Simulation summary

[Slack's formula on r2SCAN's elastic constants] BaO7SrTa2 (Immm): lattice thermal conductivity estimated with the Slack equation at 300 K = 6.91 W/m-K
[Slack's formula on r2SCAN's elastic constants] β-Al2O5Ti (Cmcm): lattice thermal conductivity estimated with the Slack equation at 300 K = 15.8 W/m-K [expt.: thermal conductivity 2 W/(m K)]
[Slack's formula on r2SCAN's elastic constants] benitoite-type BaO9Si3Zr: lattice thermal conductivity estimated with the Slack equation at 300 K = 3.7 W/m-K
[Slack's formula on r2SCAN's elastic constants] chalcopyrite MgSnAs2 (I-42d): lattice thermal conductivity estimated with the Slack equation at 300 K = 3.3 W/m-K
[Slack's formula on r2SCAN+U's elastic constants] A-site-ordered perovskite Cr4Cu3LaO12: lattice thermal conductivity estimated with the Slack equation at 300 K = 14.7 W/m-K
[Slack's formula on r2SCAN's elastic constants] chalcopyrite BCuS2: lattice thermal conductivity estimated with the Slack equation at 300 K = 16.0 W/m-K
[Slack's formula on r2SCAN's elastic constants] AlLiS2 (I-42d): lattice thermal conductivity estimated with the Slack equation at 300 K = 4.4 W/m-K
[Slack's formula on r2SCAN's elastic constants] ordered MgSe0.5S0.5 (P-4m2): lattice thermal conductivity estimated with the Slack equation at 300 K = 3.0 W/m-K
[Slack's formula on r2SCAN+U's elastic constants] wolframite-type MnMoO4: lattice thermal conductivity estimated with the Slack equation at 300 K = 2.1 W/m-K
[Slack's formula on r2SCAN's elastic constants] Na5GaGe2 (P21/m): lattice thermal conductivity estimated with the Slack equation at 300 K = 1.14 W/m-K
[Slack's formula on r2SCAN's elastic constants] zinc blende MgTe: lattice thermal conductivity estimated with the Slack equation at 300 K = 2.9 W/m-K
[Slack's formula on r2SCAN's elastic constants] BaO4Y2 (Pnma): lattice thermal conductivity estimated with the Slack equation at 300 K = 4.7 W/m-K [expt.: thermal conductivity 3.1 W/(m K) (orthorhombic, 298 K)]